First-principles data

Task: estimate the DFT (r2SCAN) result for the Ta-H pair (Ta on Cu's site and interstitial H) in Cu (space group Fm-3m) (108-site supercell, 1.98 Å apart, sharing 4 host neighbours, H beside 5 Cu) (remark: not checked against measurements).
Answer: binding energy (positive if they attract) 0.053 eV